Simulation summary

According to r2SCAN+rVV10, C₉H₁₄EuN₃O₁₀S₃ [P1̄, #2] has a mean net atomic charge of N from Bader analysis of -1.27 e, a mean net atomic charge of H from Bader analysis of 0.41 e, a mean net atomic charge of Eu from Bader analysis of 2.22 e, a mean net atomic charge of C from Bader analysis of 0.88 e, a mean net atomic charge of O from Bader analysis of -1.26 e and a mean net atomic charge of S from Bader analysis of 0.20 e.

According to r²SCAN, Mg₆In₅Sn [Cmmm, #65] has a mean net atomic charge of Mg from Bader analysis of 1.43 e, a mean net atomic charge of In from Bader analysis of -1.38 e and a mean net atomic charge of Sn from Bader analysis of -1.63 e.